1. interstitial Ga in amorphous NbN, initially placed in the largest voids and relaxed, averaged over sites: PBEsol on r2SCAN geometries (remark: the same calculation in r2SCAN missed its lab check; a learned potential made the glass; other atoms move most in some hops; an estimate, as the glass settled further at some sites; single hops understate the barrier to diffusion) transition-state solution energy for the easiest hop, relative to bulk gallium 2.79 eV